DFT results

r²SCAN+rVV10 gives the reaction Si-H* + AlMe2(OiPr) → Si-AlMe(OiPr)* + CH4 (ligand exchange on a hydrogen-ended surface) on Si(100) (2×1) surface with two H per dimer, one on each dimer atom (in-plane supercell area 1.18 nm²) an Al-Si internuclear distance across the new bond in the optimized product structure of 2.45 Å.
ωB97M-V//r²SCAN+rVV10 predicts that SiMe4 adsorbed on fluorinated β-Ga2O3(010), with 2.9 terminal F and 8.7 bridging F per nm² (molecularly adsorbed at 0.73 per nm²) (remark: not checked against measurements; the surface is metastable, as it has a lower form; a bond of the surface opens) has an E_ads (negative for stable adsorption) of -0.71 eV.
r²SCAN+rVV10 + transition-state theory with a kT/h prefactor gives intact Ga–O bond near the amorphous Al2O3/amorphous InGaZn4O7 interface (0.3 Å into the amorphous InGaZn4O7 from interface 1, total charge 0, reaction: Ga-O + H2 → Ga-H + H-O) (remark: one path at one site in one model; an end point may not be fully relaxed; the products have a lower arrangement; not checked against measurements) a log10 of the reverse-reaction rate per second with zero-point vibrational energy correction, 125 °C of 10.8 and a log10 of the reverse-reaction rate per second with zero-point vibrational energy correction, 400 °C of 11.9.
HSE06//r²SCAN+rVV10 gives the reaction OH(surface) + 1/2 Br2(g) → Br(surface) + 1/2 O2(g) + 1/2 H2(g) on (0001) surface of GaN, three quarters of its topmost gallium atoms capped by OH and the remainder by H2O, after exchanging 5.7 OH per square nanometer for bromine (1.05 nm² slab cell) (remark: not checked against measurements; a rebuilt layer, which a real surface needn't reach; the polar slab has an unscreened field; the starting surface has a lower form) a coverage-averaged reaction energy, 0 → this coverage of 1.56 eV.
r²SCAN+rVV10 predicts that a parallel bilayer of WSi2N4 midway between AbBcBbA BcCaCcB and AbBcBbA CaAbAaC stacking (stacking read from the bottom up, capitals denote anions, electrostatically doped in a symmetric double-gate geometry, carrier temperature 300 K, ions clamped) (remark: not checked against measurements) has an electronic free energy relative to AbBcBbA BcCaCcB stacking with 3×10¹³ holes per cm² of 12.81 meV per unit cell, an electronic free energy relative to AbBcBbA BcCaCcB stacking with 1×10¹³ holes per cm² of 12.84 meV per unit cell, an electronic free energy relative to AbBcBbA BcCaCcB stacking with 0.3×10¹³ holes per cm² of 12.78 meV per unit cell, an electronic free energy relative to AbBcBbA BcCaCcB stacking with no carriers of 12.71 meV per unit cell, an electronic free energy relative to AbBcBbA BcCaCcB stacking with 0.3×10¹³ electrons per cm² of 12.78 meV per unit cell and an electronic free energy relative to AbBcBbA BcCaCcB stacking with 1×10¹³ electrons per cm² of 12.81 meV per unit cell.
HSE06+rVV10 on r²SCAN+rVV10 geometries predicts that single Mn atom on freestanding monolayer 1H-MoTe2 with an O_Te substitutional defect in the upper face (at its adsorption site for approach from above, sheet supercell of 63 atoms) has a HOMO level, with the atom-side vacuum level as zero of -4.82 eV and an absolute LUMO level on the vacuum scale, atom side of -3.83 eV.
rev-vdW-DF2 predicts that one Mo atom replacing one Al atom 5.3 Å under the Al-terminated (110) face of Al3Ta has a height of Mo relative to the top atomic plane of the clean surface of -5.31 Å, an off-site displacement of Mo of 0.02 Å, a closest molybdenum–aluminum contact distance of 2.73 Å, a closest molybdenum–tantalum contact distance of 2.82 Å, a QTAIM charge of Mo of -1.01 e and a maximum displacement of the host atoms of 0.08 Å.
r²SCAN+rVV10 predicts that a 5-atom Ir cluster on Co(0001) (unreacted with the surface) (remark: this method missed its lab check; a larger cell may hold a lower, longer shape; rests on an intact structure that is metastable against reacting with the surface; the program warned about an electronic state) has an energy of the heaped or upright form less the flat-lying form of 1.24 eV.
r²SCAN+rVV10 gives a free-standing Hf0.5Zr0.5O2 slab (parent phase: polar orthorhombic Pca21, orientation: (110), cation layers: 8) (polar axis along c, alternating Hf and Zr planes, 3 HF adsorbed per 37 Å² surface cell on each side) (remark: not checked against measurements) an average cation Bader charge in cation layer 1 from the surface (averaged over both surfaces) of 2.72 e, an average cation Bader charge in cation layer 2 from the surface (averaged over both surfaces) of 2.68 e, an average cation Bader charge in cation layer 3 from the surface (averaged over both surfaces) of 2.68 e and an average cation Bader charge in cation layer 4 from the surface (averaged over both surfaces) of 2.67 e.
HSE06 on r²SCAN geometries gives an O atom (bonded to 1 In, 1 Ga and 2 Zn at 1.93 to 2.16 Å) in low-density a-InGaZnO4 (ρ = 4.75 g/cm³) (quenched, defect-free, sample ID 5) (remark: such values missed their lab check; a learned potential made the glass) a ¹⁷O NMR quadrupolar coupling parameter C_Q of -2.81 MHz.
r²SCAN with semicore states predicts that an O atom (bonded to 1 In and 2 Ga at 1.84 to 2.09 Å) in a-InGaO (In:Ga = 1:5) (quenched, defect-free, sample ID 1) (remark: such values missed their lab check; a learned potential made the glass) has a ¹⁷O NMR quadrupolar coupling parameter C_Q of 5.11 MHz.
r²SCAN-D4//ωB97X-D3(BJ) gives the gas-phase dissociative ionization e⁻ + NiF(dmamp) → Ni(dmamp)⁺ + F + 2 e⁻ (dmamp: 1-dimethylamino-2-methyl-2-propoxo) (remark: not checked against measurements) a thermodynamic threshold (T = 0 K) of 11.61 eV.
harmonic transition-state theory on r²SCAN+rVV10//rev-vdW-DF2 gives decomposition of surface-bound SiH2OC(CH3)(CHC(CH3)(O)) to adsorbed acetylacetonate and adsorbed SiH2 on ruthenium (0001) (acac: acetylacetonate) (remark: the same calculation in rev-vdW-DF2 missed its lab check on barriers) a log10 of the rate constant of the forward reaction in s⁻¹ at 200 °C of 8.1, a log10 of the rate constant of the forward reaction in s⁻¹ at 300 °C of 9.1, a log10 of the rate constant of the forward reaction in s⁻¹ at 400 °C of 9.9 and a log10 k_b (s⁻¹ per site, unit coverages) at 300 °C of 8.5.
LAK on r²SCAN geometries gives an O atom (bonded to 3 Ga and 1 Zn; to 3 Ga without the defect; 2.61 Å from the defect) at an O vacancy holding one H (charge +1; as H on metal; the missing O was bonded to 2 Ga and 1 Zn; nearest metals Ga at 1.8 Å, Zn at 2.0 Å, Ga at 2.5 Å, Zn at 3.1 Å and Ga at 3.3 Å) in a-GaZnO (Ga:Zn = 2:1) (remark: such values missed their lab check; a learned potential made the glass) a ¹⁷O NMR quadrupolar coupling parameter C_Q of 3.09 MHz.
HSE06 hybrid DFT gives an O vacancy near the SiO2/GaN interface, polar faces of GaN (Ga-face (0001) GaN/a-SiO2 interface 1, site 4.4 Å into the SiO2, bonded to 2 Si) (remark: one site in one model; one charge is only metastable; the defect moves or rebonds away from this site; not converged with the cell's size; this method missed its lab check) an ε(+2/0) − E_VBM, GaN of 3.71 eV, a thermodynamic transition level (+2/0), energy below the conduction band edge of GaN of -0.50 eV, a (+2/0) charge transition level above the VBM of amorphous SiO2 of 4.77 eV and an energy from the +2/0 transition level up to the amorphous SiO2 CBM of 2.70 eV.
r2SCAN meta-GGA gives an O atom (neighbours In at 2.06 Å (which has 5 O), In at 2.20 Å (6 O), In at 2.27 Å (6 O); 3.36 Å from the defect) at an O vacancy (charge +1; the missing O was bonded to 4 In; nearest metals In at 2.1 Å, In at 2.1 Å, In at 2.4 Å, In at 2.4 Å and Ga at 3.8 Å) in amorphous In-Ga oxide (In:Ga = 2:1) (remark: a learned potential made the glass; it may ionize in a larger cell) a s-orbital spin population in the atom's PAW sphere of 0.004 electrons and an α minus β p-electron population in the atom's PAW sphere of 0.053 electrons.
HSE06 ΔSCF on r²SCAN+rVV10 geometries predicts that a C atom (in C9H24HfN3; bonded to 3 H, C and Hf) of the adsorbed product of the step Hf(NEtMe)4 → Hf(NEtMe)3* + NEtMe* on clean β-Si3N4(0001) slab (at a coverage of 0.67/nm²) (remark: its lab check passed, but had no case like this; the surface is metastable, as it has a lower form; the product may have lower forms) has a C 1s core ionization energy (relative to the vacuum level of the surface with no adsorbate, calibrated using one experimental peak) of 291.68 eV.
r²SCAN+rVV10 predicts that a Gd dopant on a Sn site in α-SnO has a Bader charge of the Gd atom in charge state +1 of 2.06 e.
BEEF-vdW on rescaled rev-vdW-DF2 geometries gives Cl in place of one Si atom in the top plane of the Mo/Si-terminated tetragonal MoSi2(110) surface (relaxed Cl position: off-site) (remark: the same calculation in rev-vdW-DF2 missed its lab check on pure metals) an E_f(Cl_Si) vs. HCl(g) − 0.5 H2(g) and solid Si of -0.27 eV and an E_segr from a like site at 4.5 Å depth to this site (negative if exothermic) of -4.51 eV.
HSE06-D3(BJ)//r²SCAN+rVV10 gives the reaction O-HfCl3* + HCOOH → O-HfCl2(O2CH)* + HCl (co-reactant's ligand exchange; following O-H* + HfCl4 → O-HfCl3* + HCl; the grafted Hf is bonded to one O and one OH of the surface) on silanol-terminated SiO2(101) in the α-cristobalite structure, α_OH = 4.9 OH/nm² (single silanols only) (in-plane supercell area 1.63 nm²) (remark: not checked against measurements) an adsorption energy of the reactant before it reacts (negative values mean binding) of -1.01 eV, a reaction energy with both reactants and products at infinite separation of 0.09 eV, a reaction energy from separated reactants to separated products, best site found of -0.05 eV, a reaction energy from separated reactants to adsorbed products, before desorption of -0.12 eV and an energy required to desorb the gaseous product of 0.22 eV.
r²SCAN ΔSCF on r²SCAN+rVV10 geometries gives a Si atom (bonded to N and 3 C; one of 2 alike) of intact adsorbed SiMe3(NHSiMe3) on pristine monoclinic HfO2(-111) (at a coverage of 0.76/nm²) (remark: not checked against measurements; at best metastable, as a reacted form is lower) a core-level Si 2p3/2 binding-energy shift (relative to Si bonded to N and 3 C in gaseous SiMe3(NHSiMe3)) of 0.49 eV, an initial-state part of the Si 2p3/2 shift (relative to Si bonded to N and 3 C in gaseous SiMe3(NHSiMe3)) of 1.55 eV and a final-state (screening) part of the Si 2p3/2 shift (relative to Si bonded to N and 3 C in gaseous SiMe3(NHSiMe3)) of -1.06 eV.
LAK + Boltzmann transport with a constant mean free path gives ZrCu2Zn in Fm-3m (DFT-r2SCAN optimised crystal structure) (remark: not checked against measurements) a Δρ_⊥/ρ_0 (orbital, averaged over three axes, Bλ = 100 T·nm) of 0.88 %, a Δρ_⊥/ρ_0 (orbital, averaged over three axes, Bλ = 1000 T·nm) of 46 %, an orbital contribution to the longitudinal magnetoresistance at Bλ = 100 T nm, averaged over x, y and z of 0.21 % and an orbital contribution to the longitudinal magnetoresistance at Bλ = 1000 T nm, averaged over x, y and z of 4.2 %.
r²SCAN+rVV10 predicts that a C atom (in C12H31N4W; bonded to 3 H and C; one of 6 alike) of reacted W(NtBu)2(NMe2)2 (turned into C12H31N4W (with H from the slab, on O)) on amorphous Al2O3 surface at a coverage of 7.2 OH per nm² (at a coverage of 0.45/nm²) (remark: one small patch, and a learned potential made the glass; the surface is metastable, as it has a lower form; other products may be lower) has a bond length d(C-H) of 1.09 Å, a bonded C–C distance of 1.53 Å and a height z (z = 0 at the top heavy atom of the adsorbate-free surface) of 4.3 Å.
optB88-vdW//r²SCAN+rVV10 gives HfCl4 adsorbed on a full inhibitor layer of butylphosphonic acid (bound by BuPO3H2 → PC4H10O3* + ½ H2; 5.4 per nm²), less one molecule per cell, on bare W(110) slab (in-plane cell area 1.48 nm²) (remark: not checked against measurements; the adsorbed precursor has a lower state, perhaps behind a barrier; the reference layer relaxed to a lower form) a molecular adsorption energy (negative if bound) of -0.65 eV.